With r²SCAN+rVV10, we obtain for neutral v$_{\mathrm{Ga}}$ (site 1 of 7) in Mg$_{3}$Ga$_{13}$ (Amm2) (simulation box of 32 atoms) a D(E) averaged from about 0.4 eV below to about 0.4 eV above E$_{F}$ of 0.365 states/eV per atom. Calculations on a neutral In vacancy (site 1 of 4) in SrMg2In9 (P4/mmm) (24-atom cell) with DFT-PBEsol yield a D(E) averaged from about 0.4 eV below to about 0.4 eV above E$_{F}$ of 0.445 states/eV per atom. With OFR2, we obtain for SrMgPt$_{2}$Si$_{2}$ (P-3m1) a D(E) averaged from about 0.4 eV below to about 0.4 eV above E$_{F}$ of 0.382 states/eV per atom. With HSE12s, we obtain for Ag substituting for Pt in 1T-PtSe2 (P-3m1) (1 in 9) a D(E) averaged from about 0.4 eV below to about 0.4 eV above E$_{F}$ of 0.144 states/eV per atom. Calculations on neutral H$_{\mathrm{i}}$ in Mg$_{2}$Sc$_{3}$Ag (P4/mmm) (simulation box of 24 atoms) with DFT-PBEsol yield a D(E) averaged from about 0.4 eV below to about 0.4 eV above E$_{F}$ of 1.013 states/eV per atom. With DFT-PBEsol, we obtain for LaTa$_{6}$Sn$_{6}$ (P6/mmm) a D(E) averaged from about 0.4 eV below to about 0.4 eV above E$_{F}$ of 0.383 states/eV per atom. Calculations on TaMoIr$_{2}$Co$_{4}$ (Amm2) with r²SCAN+rVV10 yield a D(E) averaged from about 0.4 eV below to about 0.4 eV above E$_{F}$ of 0.623 states/eV per atom, a spin polarization near E$_{F}$ of -23.49 % and a largest atomic spin magnetic moment of 1.248 Bohr magnetons. Calculations on In$_{\mathrm{Al}}$ (8-fold site) in HfMnIr$_{2}$Co$_{2}$Al$_{2}$ (P-4m2) (1 of 8 replaced) with DFT-r2SCAN yield a D(E) averaged from about 0.4 eV below to about 0.4 eV above E$_{F}$ of 0.270 states/eV per atom, a spin polarization near E$_{F}$ of 31.87 %, a net spin magnetic moment per cell of 20.35 Bohr magnetons and a largest atomic spin magnetic moment of 3.489 Bohr magnetons. Calculations on Zr5NbCN5 (P4/mmm) with BEEF-vdW yield a D(E) averaged from about 0.4 eV below to about 0.4 eV above E$_{F}$ of 0.303 states/eV per atom. With DFT-HSE06, we obtain for neutral v$_{\mathrm{Zr}}$ in ZrRuAl (P31m) (simulation box of 27 atoms) a D(E) averaged from about 0.4 eV below to about 0.4 eV above E$_{F}$ of 0.499 states/eV per atom. With MS-PBEl, we obtain for Hf substituting for Ti in Ti2PtCuAl2 (P-6m2) (1 in 16) (remark: doubtful: the cells may differ in a second way, such as a distortion that only some of them made, so their differences needn't come from the stated change) a D(E) averaged from about 0.4 eV below to about 0.4 eV above E$_{F}$ of 0.681 states/eV per atom. With BEEF-vdW, we obtain for Ga$_{\mathrm{Pt}}$ in Sr$_{2}$PtPd$_{3}$ (R-3m) (1 of 4 replaced) a D(E) averaged from about 0.4 eV below to about 0.4 eV above E$_{F}$ of 0.443 states/eV per atom. With DFT-r2SCAN, we obtain for Hf$_{\mathrm{Y}}$ in Y$_{3}$AuAl$_{3}$Ge$_{2}$ (P31m) (1 of 9 replaced) a D(E) averaged from about 0.4 eV below to about 0.4 eV above E$_{F}$ of 0.425 states/eV per atom. With vdW-DF-cx, we obtain for neutral Ga$_{\mathrm{i}}$ in Ca$_{2}$ZnGa$_{4}$Al$_{3}$ (P-4m2) (simulation box of 30 atoms) a D(E) averaged from about 0.4 eV below to about 0.4 eV above E$_{F}$ of 0.275 states/eV per atom. Calculations on neutral v$_{\mathrm{Li}}$ in Li$_{2}$HgHF$_{6}$ (C2/m) (simulation box of 30 atoms) with vdW-DF2 yield a D(E) averaged from about 0.4 eV below to about 0.4 eV above E$_{F}$ of 0.241 states/eV per atom. Calculations on HfZr3Ta2W2Si4 (Pm) with TM yield a D(E) averaged from about 0.4 eV below to about 0.4 eV above E$_{F}$ of 0.293 states/eV per atom. With OFR2, we obtain for AgCu$_{2}$ (I4/mmm) a D(E) averaged from about 0.4 eV below to about 0.4 eV above E$_{F}$ of 0.299 states/eV per atom. With optB86b-vdW, we obtain for Ca$_{2}$PdZn$_{3}$Al$_{4}$ (P-4m2) a D(E) averaged from about 0.4 eV below to about 0.4 eV above E$_{F}$ of 0.454 states/eV per atom. With DFT-HSE06, we obtain for neutral v$_{\mathrm{Te}}$ in a sheet of LaTe$_{2}$S (simulation box of 32 atoms) a D(E) averaged from about 0.4 eV below to about 0.4 eV above E$_{F}$ of 0.135 states/eV per atom. With DFT-HSE06, we obtain for MgZr$_{2}$In (P4/mmm) a D(E) averaged from about 0.4 eV below to about 0.4 eV above E$_{F}$ of 0.666 states/eV per atom. Calculations on SrCa$_{2}$ZnN (Pmmm) with optB88-vdW yield a D(E) averaged from about 0.4 eV below to about 0.4 eV above E$_{F}$ of 0.708 states/eV per atom. With N12, we obtain for MnPt4Co5 (P4/m) a D(E) averaged from about 0.4 eV below to about 0.4 eV above E$_{F}$ of 1.445 states/eV per atom, a spin polarization near E$_{F}$ of -33.41 % and a largest atomic spin magnetic moment of 2.990 Bohr magnetons. With DFT-r2SCAN, we obtain for NbPtSi (Pnma) a D(E) averaged from about 0.4 eV below to about 0.4 eV above E$_{F}$ of 0.524 states/eV per atom. With BEEF-vdW, we obtain for Ga$_{\mathrm{Co}}$ (next to 8 Co) in Fe$_{3}$Co$_{5}$ (R-3m) (1 of 20 replaced) a D(E) averaged from about 0.4 eV below to about 0.4 eV above E$_{F}$ of 0.902 states/eV per atom, a spin polarization near E$_{F}$ of -66.27 % and a largest atomic spin magnetic moment of 2.792 Bohr magnetons. Calculations on Sn$_{\mathrm{Zr}}$ in ZrSi$_{2}$ (C2/c) (1 of 10 replaced) with HSEsol yield a D(E) averaged from about 0.4 eV below to about 0.4 eV above E$_{F}$ of 0.183 states/eV per atom. With DFT-r2SCAN, we obtain for O$_{\mathrm{C}}$ (site 1 of 2) in Nb$_{4}$AlC$_{3}$ MAX phase (16.7% O substitution) a D(E) averaged from about 0.4 eV below to about 0.4 eV above E$_{F}$ of 0.377 states/eV per atom. Calculations on neutral C$_{\mathrm{i}}$ in Ag$_{5}$Al$_{4}$ (I4/mmm) (simulation box of 27 atoms) with DFT (LDA) yield a D(E) averaged from about 0.4 eV below to about 0.4 eV above E$_{F}$ of 0.326 states/eV per atom. Calculations on Sc$_{\mathrm{Zr}}$ in ZrZn$_{3}$ (P6$_{3}$/mmc) (1 of 6 replaced) with DFT-HSE06 yield a D(E) averaged from about 0.4 eV below to about 0.4 eV above E$_{F}$ of 0.327 states/eV per atom. Calculations on Na$_{\mathrm{Ti}}$ in D019 Ti$_{3}$In (5.56% Na substitution) with AM05 yield a D(E) averaged from about 0.4 eV below to about 0.4 eV above E$_{F}$ of 1.295 states/eV per atom. With DFT (LDA), we obtain for Hf$_{3}$TiAl$_{8}$ (R3m) a D(E) averaged from about 0.4 eV below to about 0.4 eV above E$_{F}$ of 0.421 states/eV per atom. With DFT-r2SCAN, we obtain for neutral v$_{\mathrm{Hf}}$ (site 2 of 3) in Hf$_{5}$TiC$_{2}$N$_{4}$ (P-3m1) (simulation box of 36 atoms) a D(E) averaged from about 0.4 eV below to about 0.4 eV above E$_{F}$ of 0.187 states/eV per atom. With DFT-r2SCAN, we obtain for Ru$_{\mathrm{Co}}$ (14-fold site) in Th2Zn17-type Y$_{2}$Co$_{17}$ (1 of 34 replaced) a D(E) averaged from about 0.4 eV below to about 0.4 eV above E$_{F}$ of 0.913 states/eV per atom, a spin polarization near E$_{F}$ of -66.81 %, a net spin magnetic moment per cell of 57.02 Bohr magnetons and a largest atomic spin magnetic moment of 1.959 Bohr magnetons.